harmonic transition-state theory on optB88-vdW//rev-vdW-DF2 predicts that the reaction cyclo[CH(SiH3)CHCHCHCH]* → (Cp)* + SiH3* on Si-terminated TiSi(210) (axes b < c < a) (remark: the same calculation in rev-vdW-DF2 missed its lab check on barriers) has a log10 kf(200 °C) in s⁻¹ of 9.5, a log10 kf(300 °C) in s⁻¹ of 10.2, a log10 kf(400 °C) in s⁻¹ of 10.7, a log10 of the reverse rate constant in s⁻¹ at 300 °C, per site at unit coverages of 4.8 and a base-10 logarithm of the reactive sticking coefficient at 300 °C of 0.0.
rev-vdW-DF2 gives dmbd adsorbed on Ru/Si-terminated CsCl-type RuSi(110) (dmbd: 2,3-dimethylbutadiene) a ZPE change on adsorption of 0.04 eV, a net adsorbate charge (Bader partitioning of the electron density) of -0.22 e, an adsorbate-induced work function change, one adsorbate per 0.97 nm² of -0.96 eV and a largest harmonic frequency of the adsorbed species of 3096 cm⁻¹.
r2SCAN predicts that an O atom (bonded to 1 In and 2 Zn; 3.89 Å from the defect) at an O vacancy holding one H (charge -1; as H on metal; the missing O was bonded to 1 Ga and 3 Zn; nearest metals Ga at 1.7 Å, Zn at 2.0 Å, Zn at 2.7 Å, Zn at 3.1 Å and Zn at 3.2 Å) in amorphous In-Ga-Zn-O (In:Ga:Zn = 1:3:6) (remark: such values missed their lab check; a learned potential made the glass; it may ionize in a larger cell; metals trap two of the electrons, and in HSE06 such forms are almost never as stable as charge +1) has a C_Q(¹⁷O) of 4.63 MHz and an electric field gradient asymmetry parameter of 0.61.
r2SCAN predicts that migration of the Au interstitial in α-quartz O2Si [#154] (path: the lowest for long-range travel along one line, charge -1) (remark: a rival form or path lies close; not checked against measurements) has a minimum eigenvalue of ΔPij = Pij(saddle) − ⟨Pij(ground state)⟩, averaged over orientations, P being the elastic dipole tensor (positive for expansion) of -6.4 eV, an intermediate principal value of the saddle-point elastic dipole tensor relative to the orientation-averaged ground state (positive = expansive) of 0.2 eV and a ΔP_max, largest principal elastic dipole of the transition state after subtracting the orientation-averaged ground-state dipole (positive for dilatation of the crystal) of 2.7 eV.
RPBE on rescaled r²SCAN geometries predicts that a free-standing 0.18 nm thick (111) film of Mo [#229] (conduction along [10-1] at 300 K, 2 atomic planes thick) (remark: not checked against measurements) has a Sharvin conductance per unit width with EF shifted by -0.2 eV of 0.000 G₀/nm, a Sharvin conductance per unit width with EF shifted by -0.1 eV of 0.000 G₀/nm, a Sharvin conductance per unit width with EF shifted by +0.1 eV of 0.000 G₀/nm and a Sharvin conductance per unit width with EF shifted by +0.2 eV of 0.000 G₀/nm.
optB88-vdW//rev-vdW-DF2 gives the reaction Ru(CH2CHCHCH2)(CO)3(g) + 11 H2O(g) → Ru(s) + 7 CO2(g) + 14 H2(g) (remark: this method missed its lab check, putting depositions too far uphill) an electronic energy change of the reaction, ΔE of 3.18 eV, a reaction Gibbs energy at 200 °C with all gaseous species at partial pressures of 1 bar of -3.62 eV, a reaction Gibbs energy at 300 °C with all gaseous species at partial pressures of 1 bar of -4.53 eV and a reaction Gibbs energy at 400 °C with all gaseous species at partial pressures of 1 bar of -5.48 eV.
rev-vdW-DF2 predicts that CHC/γ-TiAl(110) (Al-terminated) (surface cell area 1.37 nm²) (remark: not checked against measurements) has an E_form per adsorbate (mean, 0.7 nm⁻², reference states CH4(g), H2(g)) of 2.07 eV, an E_form per adsorbate (mean, 2.9 nm⁻², reference states CH4(g), H2(g)) of 2.08 eV, an E_form per adsorbate (mean, 4.4 nm⁻², reference states CH4(g), H2(g)) of 2.27 eV, an E_form per adsorbate (mean, 5.8 nm⁻², reference states CH4(g), H2(g)) of 2.44 eV and an E_form per adsorbate (mean, 7.3 nm⁻², reference states CH4(g), H2(g)) of 2.68 eV.
RPBE gives a pseudomorphic Ru overlayer on Mg(0001) (remark: the same calculation in r2SCAN+rVV10 missed its lab check on wetting) an energy per atom to add ML 1, referenced to strain-free bulk metal (negative if wetting) of 1.91 eV, a formation energy per atom of monolayer 2 relative to the unstrained bulk metal of 0.52 eV, a formation energy per atom of monolayer 3 relative to the unstrained bulk metal of 0.78 eV, an excess surface energy of the monolayer-covered substrate over the bare substrate, bulk-metal reference of 3.38 J m⁻², an energy released per atom on forming the first monolayer from free gas-phase atoms (positive if exothermic) of 4.07 eV and an overlayer-to-subsurface energy difference per atom, E_sub − E_surf, for the first ML capped by one substrate layer of -1.17 eV.
DD-PBE0 on HSE06 geometries gives N on O's site next to a vacancy of O in rutile GeO2 [P42/mnm] (charge +2, spin 1/2, about C2v symmetry, nucleus: Ge with 5 O at 1.85 to 1.87 Å and 1 N at 2.11 Å, 2.11 Å from the atom with the most spin) (remark: the isotropic part lacks core polarization) an a_iso(⁷³Ge) of 6.56 MHz and an anisotropic ⁷³Ge hyperfine coupling constant b (A∥ = a + 2b) of 0.28 MHz.
B2GP-PLYP-D3(BJ)//ωB97X-D3(BJ) predicts that dissociative ionization of gaseous HCOOH to HCO⁺ + OH + 2e⁻ by electron impact (parent molecule: formic acid) (remark: this method's mean absolute error is over its lab check's limit) has a thermodynamic energy threshold E_thr at 0 K of 12.74 eV.
HSE06 ΔSCF on r²SCAN+rVV10 geometries predicts that an Al atom (in CH3Al; bonded to C, and to 3 O of the surface) of the adsorbed product of the step O-H* + O-AlMe2* → (O)2AlMe* + CH4 (earlier: AlMe3 monomer binds at O-H and loses Me as CH4) on amorphous InGaZnO4 with 6.9 OH per nm² (coverage 0.86 per nm²) (remark: not checked against measurements; one small patch, and a learned potential made the glass; the surface is metastable, as it has a lower form; the product may have lower forms) has an Al 2p3/2 BE shift from Al bound to 3 C in gas-phase TMA of -1.15 eV.
transition-state theory with Eckart tunneling on CCSD(T)//ωB97X-D3(BJ) predicts that the oxidative addition Pt(CH3)2(g) + CH3CH2I(g) → Pt(C2H5)(CH3)2I(g) (remark: the same calculation in ωB97M-V missed its lab check on rates; overstated, as the saddle lies below the reactants; may be far slower at low pressure; backside and radical paths weren't searched; its basis overbinds saddles with such heavy atoms, so the barrier is probably too low) has a base-10 logarithm of the limiting high-pressure rate constant k∞ in cm³ molecule⁻¹ s⁻¹ at 100 °C of -11.0, a base-10 logarithm of the limiting high-pressure rate constant k∞ in cm³ molecule⁻¹ s⁻¹ at 200 °C of -11.9, a base-10 logarithm of the limiting high-pressure rate constant k∞ in cm³ molecule⁻¹ s⁻¹ at 300 °C of -12.5 and a base-10 logarithm of the limiting high-pressure rate constant k∞ in cm³ molecule⁻¹ s⁻¹ at 400 °C of -12.8.
binary-encounter-Bethe (BEB) theory on Hartree-Fock orbitals with an ωB97M-V threshold gives gaseous Mg(OH)(OtBu) (name: (tert-butoxo)(hydroxo)magnesium) (remark: not checked against measurements) a total ionisation cross section σ_ion for 70 eV electrons of 16.7 Å², a total ionisation cross section σ_ion for 100 eV electrons of 16.5 Å², a total ionisation cross section σ_ion for 200 eV electrons of 13.3 Å², a total ionisation cross section σ_ion for 500 eV electrons of 7.87 Å² and a total ionisation cross section σ_ion for 1000 eV electrons of 4.79 Å².
RPBE//rev-vdW-DF2 predicts that Mo(C6H6)2(g) + 2/3 Si3H8(g) → MoSi2(s) + 2 C6H6(g) + 8/3 H2(g) (remark: this method missed its lab check, putting depositions too far uphill) has an electronic energy change of the reaction, ΔE of -3.39 eV, a reaction Gibbs energy at 200 °C with all gaseous species at partial pressures of 1 bar of -5.08 eV, a reaction Gibbs energy at 300 °C with all gaseous species at partial pressures of 1 bar of -5.41 eV and a reaction Gibbs energy at 400 °C with all gaseous species at partial pressures of 1 bar of -5.74 eV.
PBE0-D3(BJ)/SMD//B3LYP-D4 with 12 explicit outer waters predicts that the reaction [In(H2O)6]³⁺ + C2H4NO2⁻ ⇌ [In(C2H4NO2)(H2O)4]²⁺ + 2 H2O in aqueous solution (ligand, in any protonation state: glycinate) (remark: the same calculation in ωB97M-V/SMD missed its lab check; the method's mean absolute error on like measurements is 2.2 log units) has a common logarithm of the equilibrium binding constant at 25 °C of 9.5.
r2SCAN gives a pair made of a Si-on-N antisite and a substitutional Al impurity at the Si site in beta-N4Si3 (charge +4, Cs symmetry, atom: the defect's Al, with 4 N as neighbours) a highest local vibrational mode (LVM) frequency with only this atom allowed to move of 531 cm⁻¹, an Einstein-oscillator wavenumber ν̃_E for one atom vibrating along its second-stiffest axis in an otherwise rigid lattice of 377 cm⁻¹ and a single-atom vibrational frequency in the softest direction with all other atoms frozen of 334 cm⁻¹.